Simulation summary

gas-phase abstraction from CrO2Cl2 by SiCl3 to form CrO2Cl and SiCl4; ωB97M-V//ωB97X-D3(BJ) (remark: this method missed its lab check on transition metals' reaction enthalpies); 298 K reaction enthalpy -202.9 kJ/mol; free enthalpy of reaction ΔrG at 100 °C and 1 bar -203.2 kJ/mol; free enthalpy of reaction ΔrG at 200 °C and 1 bar -202.8 kJ/mol; free enthalpy of reaction ΔrG at 300 °C and 1 bar -202.4 kJ/mol; free enthalpy of reaction ΔrG at 400 °C and 1 bar -201.9 kJ/mol
amorphous Ga-Zn oxide (Ga:Zn = 5:1), Ga atom (bonded to 4 O; 3.93 Å from the defect) at interstitial H (charge -1; as H on metal; nearest metals Zn at 1.6 Å, Ga at 1.8 Å, Ga at 2.7 Å, Ga at 2.8 Å and Ga at 2.8 Å); HSE06 on r²SCAN geometries (remark: such values missed their lab check; a learned potential made the glass; usually not the lowest form at this charge); gallium-71 quadrupolar coupling C_Q -23.9 MHz
zinc-blende GaAs [F-43m], Ir on Ga's site, in its lowest form at each charge; HSE06 (remark: the spin is unsure); (0/+) level relative to the valence band maximum 0.50 eV; pressure coefficient of the (+1/0) transition level relative to the valence band maximum -4 meV/GPa; d[EC − ε(+1/0)]/dP 121 meV/GPa
alpha-quartz GeO2 [P3_121], (N(O)–Hf(Ge)) defect complex, charge +1, spin 1, about C1 symmetry, nucleus: O with 2 Ge at 1.74 Å, 3.04 Å from the atom with the most spin; r²SCAN on HSE06 geometries; quadrupolar coupling constant χ of oxygen-17 -7.14 MHz; site spin magnetisation (Voronoi-cell integration) 0.014 electrons
MgF2 (110) surface, reaction Mg(THF)2* + 2 F* → Mg vacancy + MgF2(THF)2(g) at a top Mg atom (originally bonded to 5 F), 1.58 nm² cell; HSE06-D3(BJ)//r²SCAN+rVV10 (remark: not checked against measurements; a state may be metastable); E_des of the etch product 4.71 eV
SiH2I on CoSi(100) with mixed Co/Si termination and a Me-amd precoverage of 3.2 per nm², 1.56 nm² cell, Me-amd: N,N'-dimethylacetamidinate; r²SCAN+rVV10//rev-vdW-DF2 (remark: the same calculation in rev-vdW-DF2 missed its lab check on clean surfaces; the layer has a lower arrangement that the search missed; the slab's lower magnetic state isn't used; the clean surface's cell may differ in width); E_ads − E_ads(clean surface), positive if weaker 1.31 eV
the aqueous cleavage of the Ge-Si bond of GeH(SiH3)2-SiH3 (a cluster model of SiGe) by HF2⁻ with NH4⁺, 3 further explicit waters, etchant at 1 mol/L, its parts already together, direct path with no adduct; B3LYP-D4/C-PCM (remark: this method missed its lab check; ωB97M-V's barriers for Ge and SiGe are far above those from measured etch rates); free energy difference at 25 °C between the two points that fix the ωB97M-V barrier (upper minus lower) 183.9 kJ/mol
second transition state in the aqueous cleavage of the Si-N bond of Si(OH)2F-NHSiH3 (a cluster model of silicon nitride) by two HF, 3 further explicit waters, etchant at 1 mol/L, its parts already together, associative path; at this point: Si-N breaks; ωB97M-V/SMD//B3LYP-D4; Si-N WBO (bond to leaving group) 0.24; partial charge on the central Si from IAO population analysis 1.98 e; IAO charge on the leaving N -0.97 e
monoclinic ZrO2 [P21/c], La on Zr's site next to Nb on Zr's site, charge +1, spin 1/2, about C1 symmetry; r²SCAN on HSE06 geometries (remark: a lower, rearranged state exists); N↑ − N↓ summed over all La atoms 0.02 electrons; N↑ − N↓ summed over all Nb atoms 0.00 electrons; N↑ − N↓ summed over all O atoms 1.01 electrons; N↑ − N↓ summed over all Zr atoms -0.03 electrons
amorphous oxide of In and Zn in the atomic ratio 2:1, O atom (neighbours Zn at 1.91 Å (which has 5 O), Zn at 1.92 Å (4 O), In at 2.24 Å (4 O); 3.1 Å from the defect) at an O vacancy (charge 0; the missing O was bonded to 3 In; nearest metals In at 1.3 Å, In at 1.7 Å, In at 3.4 Å, Zn at 3.5 Å and In at 3.5 Å), 1 eV broadening, energy scale calibrated to ZnO's measured peak; LAK with a full core hole on r²SCAN geometries (remark: such values missed their lab check; a learned potential made the glass; the structure isn't a minimum in HSE06; it may ionize in a larger cell; includes a lasting rearrangement of the glass); O K-edge onset energy (σ = 0.25 Mb) 530.98 eV; centroid energy of the O K-edge absorption spectrum between 528 and 548 eV 538.26 eV; X-ray absorption peak energy Ep (O K edge, 1st of 3 peaks) 532.6 eV; energy of the 2nd of 3 peaks in the O K-edge XANES 534.2 eV; O K-edge XANES peak position (peak 3 of 3) 539.6 eV
GaN, (H(i)–Ca(Ga)) defect complex, in its lowest form at each charge; HSEsol (remark: not checked against measurements); algebraically smallest eigenvalue of Pij, the elastic dipole tensor, in the 0 charge state (positive if the crystal expands) 14.3 eV; second-largest principal component of the elastic dipole tensor for charge state 0 (positive if the defect expands the lattice) 17.0 eV; highest principal component of the elastic dipole tensor, P_max (charge state 0, positive for expansion of the host) 17.9 eV
amorphous oxide of Ga and Zn in the atomic ratio 1:2, O atom (bonded to 2 Ga and 1 Zn at 1.84 to 2.02 Å), defect-free, quenched sample 6; r²SCAN (remark: such values missed their lab check; a learned potential made the glass); ¹⁷O NMR quadrupolar coupling parameter C_Q 4.33 MHz; EFG tensor asymmetry 0.51